Computed values

compound	symmetry	method	ΔEf [eV atom⁻¹]
BaY₂TiO₆	P2₁, no. 4	r2SCAN meta-GGA	-3.55
Ni₂SiO₅	C2/m, no. 12	r²SCAN+U	-1.77
FeNi₂Bi	Pmna, no. 53	r²SCAN+rVV10	-0.05
Ba₃LaCuAs₄	P2₁/c, no. 14	r2SCAN meta-GGA	-1.22